| Compound | Space group | System | Functional | Remark | Result |
|---|---|---|---|---|---|
| h-BN | - | defect pair of an O-on-N substitution and a C-on-B substitution (ON–CB), at the measured lattice, charge 0, atom: O with 2 B at 1.39 Å, part of the defect | HSE06 ΔSCF on r²SCAN geometries | such values missed their lab check | core-level O 1s binding-energy shift (relative to O on N's site at charge +1) -4.28 eV |
| amorphous Al2O3 on amorphous InGa3Zn2O8 | - | O atom (bonded to 3 Al at 1.79 to 1.82 Å; 2.6 Å from the defect's centre; 5.3 Å into the amorphous Al2O3 from the other interface) at an O vacancy with added N (charge 0; spin moment 1 μB; 5.2 Å into the amorphous Al2O3 from the interface) in a stack | PBEsol ΔSCF on HSE06 geometries | atoms' shifts narrowly missed their lab check; one small model of the interface; the mean of any spin-split line; includes a wider rearrangement of the stack | core-level O 1s binding-energy shift (relative to the same atom without the defect) -0.15 eV |
| Al2O3/4H-SiC(0001) | - | O atom (bonded to 1 C at 1.44 Å and 1 Al at 1.74 Å with an angle of 139°; 2.5 Å from the defect's centre; 0.5 Å into the amorphous Al2O3 from the interface at the C face (000-1) of 4H-SiC) at an O vacancy (charge -2; 1.8 Å into the amorphous Al2O3 from the interface at the C face (000-1) of 4H-SiC) in a stack | PBEsol ΔSCF on HSE06 geometries | atoms' shifts narrowly missed their lab check; one small model of the interface | core-level O 1s binding-energy shift (relative to the mean line inside the amorphous Al2O3 without the defect) -1.12 eV; initial-state part of the O 1s shift (relative to the mean line inside the amorphous Al2O3 without the defect) -0.21 eV; final-state (screening) part of the O 1s shift (relative to the mean line inside the amorphous Al2O3 without the defect) -0.91 eV |
| a-In-Zn-O (cation ratio In:Zn = 1:3) | - | O atom (neighbours Zn at 1.94 Å (which has 4 O), Zn at 1.96 Å (4 O), Zn at 2.01 Å (4 O), Zn at 2.01 Å (3 O); 2.4 Å from the defect) at an O vacancy (charge 0; the missing O was bonded to 2 In and 1 Zn; nearest metals Zn at 1.2 Å, In at 1.9 Å, In at 2.1 Å, Zn at 3.2 Å and Zn at 3.4 Å) | HSE06 ΔSCF on r²SCAN geometries | not checked against measurements; a learned potential made the glass | core-level O 1s binding-energy shift (relative to its element's mean in the defect-free film) 0.19 eV |
| a-In-Ga-O (cation ratio In:Ga = 2:1) | - | O atom (of a hydroxyl; neighbours In at 2.13 Å (which has 6 O), In at 2.29 Å (6 O), In at 2.31 Å (5 O); H at 0.989 Å; 0.99 Å from the defect) at interstitial H (charge +1; as a hydroxyl; nearest metals In at 2.3 Å, In at 2.6 Å, In at 2.7 Å, In at 2.7 Å and Ga at 3.0 Å) | LAK ΔSCF on r²SCAN geometries | a learned potential made the glass; without the cell's charged background, about 0.2 eV higher per unit of positive charge | core-level O 1s binding-energy shift (relative to its element's mean in the defect-free film) 1.27 eV |
| monoclinic ZrO2 | - | defect pair of a Hf-on-Zr substitution and a Ca-on-Zr substitution (HfZr–CaZr), charge -2, atom: O with 2 Zr at 2.11 to 2.19 Å, 1 Hf at 2.14 Å and 1 Ca at 2.29 Å, 2.1 Å from the defect | HSE06 ΔSCF on r²SCAN geometries | such values missed their lab check | core-level O 1s binding-energy shift (relative to the same site in the perfect crystal) -0.66 eV; core-level O 1s binding-energy shift (relative to the mean over O's sites in the perfect crystal) -0.41 eV |
| monoclinic HfO2(010) sandwiched between Mo(110) electrodes with 5.6 additional O atoms/nm² | - | O atom (bonded to 1 Hf at 1.97 Å and 2 Mo at 1.98 to 2.08 Å; 3.0 Å from the defect's centre; 1.3 Å outside the electrode's outer plane) at interstitial O (3.8 Å into the monoclinic HfO2(010) from the electrode's outer plane) in a stack | r²SCAN ΔSCF | atoms' shifts narrowly missed their lab check; one small model of the interface; includes a wider rearrangement of the stack; atoms move off their sites | core-level O 1s binding-energy shift (relative to the same atom without the defect) -0.38 eV |
| amorphous In-Ga-Zn oxide (In:Ga:Zn = 1:3:6) | - | O atom (neighbours Ga at 1.84 Å (which has 4 O), Zn at 1.96 Å (3 O), Zn at 2.09 Å (5 O), Zn at 2.23 Å (4 O); 2.83 Å from the defect) at an O vacancy holding one H (charge +1; as H on metal; the missing O was bonded to 1 Ga and 3 Zn; nearest metals Ga at 1.8 Å, Zn at 2.0 Å, Zn at 2.3 Å, Zn at 2.8 Å and Ga at 3.4 Å) | LAK ΔSCF on r²SCAN geometries | not checked against measurements; a learned potential made the glass; without the cell's charged background, about 0.2 eV higher per unit of positive charge | core-level O 1s binding-energy shift (relative to its element's mean in the defect-free film) 0.00 eV |
| amorphous oxide with a metal composition of In:Ga:Zn = 5:1:3 | - | O atom (of a hydroxyl; neighbours Zn at 2.20 Å (which has 5 O), In at 2.25 Å (6 O), In at 2.32 Å (5 O), In at 2.46 Å (6 O); H at 0.975 Å; 0.98 Å from the defect) at interstitial H (charge +1; as a hydroxyl; nearest metals Zn at 2.6 Å, In at 2.6 Å, In at 2.7 Å, In at 2.7 Å and In at 2.8 Å) | r²SCAN ΔSCF | a learned potential made the glass; without the cell's charged background, about 0.2 eV higher per unit of positive charge | core-level O 1s binding-energy shift (relative to its element's mean in the defect-free film) 1.56 eV |
| La-doped HfO2/SiO2 gate stack on Si(001) | - | O atom (bonded to 2 Si at 1.63 to 1.64 Å with an angle of 142°; 3.8 Å from the defect's centre; 2.0 Å into the amorphous SiO2 from the SiO2/HfO2 interface nearest the channel's lower face) at a Si dangling bond (backed by two Si and one O) with added OH (charge 0; 0.7 Å into the amorphous SiO2 from the Si/SiO2 interface at the channel's lower face) in a stack | HSE06 ΔSCF | atoms' shifts narrowly missed their lab check; one small model of the interface | core-level O 1s binding-energy shift (relative to the same atom without the defect) 0.09 eV |
| bixbyite In2O3 | Ia-3 | Ga on In's site next to Ti on In's site, charge +1, on the In site with 6 O at 2.13 to 2.23 Å, atom: O with 1 Ti at 1.86 Å and 2 In at 2.21 to 2.26 Å, 1.9 Å from the defect | HSE06 ΔSCF on r²SCAN geometries | such values missed their lab check | core-level O 1s binding-energy shift (relative to the perfect crystal) 0.12 eV |
| amorphous InGaZnO4 with 6.9 OH groups/nm² | - | O atom (in C8H20N2OTa; bonded to H and Ta, and to Ga of the surface) of the adsorbed product of the step O-Ta(NtBu)(NEt2)2* + H2O → O-Ta(NtBu)(NEt2)(OH)* + HNEt2 (earlier: Ta(NtBu)(NEt2)3 binds at O-H and loses NEt2 as HNEt2), at a coverage of 0.86/nm² | PBEsol ΔSCF on r²SCAN+rVV10 geometries | not checked against measurements; one small patch, and a learned potential made the glass; the surface is metastable, as it has a lower form; the product may have lower forms | core-level O 1s binding-energy shift (relative to O bonded to 2 H in gaseous H2O) -3.05 eV |
| (001)Si/Si4O5N2 structure | - | O atom (bonded to 2 Si at 1.61 to 1.64 Å with an angle of 147°; 2.4 Å from the defect's centre; 0.6 Å into the amorphous Si4O5N2 from the interface) at a regular Si-Si bond with added F (charge 0; spin moment 1 μB; 0.9 Å into the Si from the interface) in a stack | PBEsol ΔSCF on HSE06 geometries | atoms' shifts narrowly missed their lab check; one small model of the interface; the mean of any spin-split line; a bond of the stack has broken | core-level O 1s binding-energy shift (relative to the same atom without the defect) -0.03 eV |
| monoclinic HfO2 | - | defect pair of a Ca-on-Hf substitution and a C-on-O substitution (CaHf–CO), charge +2, on the O site with 3 Hf at 2.04 to 2.14 Å, atom: O with 1 C at 1.30 Å, 1 Ca at 2.35 Å and 2 Hf at 2.40 to 2.72 Å, 1.3 Å from the defect | r²SCAN ΔSCF | such values missed their lab check | core-level O 1s binding-energy shift (relative to the same site in the perfect crystal) 2.88 eV; core-level O 1s binding-energy shift (relative to the mean over O's sites in the perfect crystal) 2.63 eV; initial-state part of the O 1s shift (relative to the same site in the perfect crystal) 2.58 eV; final-state (screening) part of the O 1s shift (relative to the same site in the perfect crystal) 0.30 eV |
| amorphous HfO2 between W(110) electrodes with 6.2 more O per nm² | - | O atom (bonded to 2 W at 2.14 to 2.15 Å and 2 Hf at 2.26 to 2.40 Å; 3.1 Å from the defect's centre; 1.5 Å into the amorphous HfO2 from the electrode's outer plane) at N on O's site (1.3 Å outside the electrode's outer plane) in a stack | PBEsol ΔSCF on r²SCAN geometries | atoms' shifts narrowly missed their lab check; one small model of the interface; the stack has a lower, rebuilt form; the shift's zero is unsure by a few tenths of an eV | core-level O 1s binding-energy shift (relative to the mean line 3 to 5.5 Å from the metal in the amorphous HfO2 without the defect) -0.18 eV; initial-state part of the O 1s shift (relative to the mean line 3 to 5.5 Å from the metal in the amorphous HfO2 without the defect) 0.64 eV; final-state (screening) part of the O 1s shift (relative to the mean line 3 to 5.5 Å from the metal in the amorphous HfO2 without the defect) -0.82 eV |
| (001)Si/Al2O3 structure | - | O atom (bonded to 2 Al at 1.69 to 1.71 Å with an angle of 121°; 3.2 Å from the defect's centre; 2.4 Å into the amorphous Al2O3 from the interface) at a Si dangling bond (backed by two Si and one O) (charge 0; spin moment 1 μB; 0.6 Å into the Si from the interface) in a stack | HSE06 ΔSCF | atoms' shifts narrowly missed their lab check; one small model of the interface; the mean of any spin-split line | core-level O 1s binding-energy shift (relative to the mean line inside the amorphous Al2O3 without the defect) -1.25 eV |